DFT results

formula; case; method; remark; specific resistance added to the clean boundary's [fΩ m²]; specific resistance [fΩ m²]; mean electron reflection probability [%]; Landauer conductance per area [×10¹⁵ S/m²]
Cl at the Σ9 (114)[1-10] symmetric tilt grain boundary in fcc Rh; substituting for Rh, 3.26 solute atoms per nm²; LAK + Landauer transport; "the same calculation in r2SCAN missed its lab check on pure metals' clean boundaries; the solute changed the boundary's structure; may not be converged; the boundary changed form in its last relaxation"; 0.115; 0.514; 55.1; 1.073
S at the Σ5 (001) twist grain boundary in fcc Ir; substituting for Ir, 1.35 solute atoms per nm²; LAK + Landauer transport; "the same calculation in r2SCAN missed its lab check on pure metals' clean boundaries; may not be converged"; 0.089; 0.712; 58.7; 0.8235